First-principles data

r2SCAN+rVV10 predicts that the reaction C4H9O2* + H2 → C4H10O2 + H* at a full inhibitor layer of butanal (bound by butanal + H* → C4H9O*; 3.0 per nm²) on hydroxylated monoclinic ZrO2(-111), with 4.5 bridging OH per nm² (1.33 nm² cell) (remark: the reference surface relaxed to a lower form) has a product-state length of the newly formed H–Zr bond of 2.00 Å.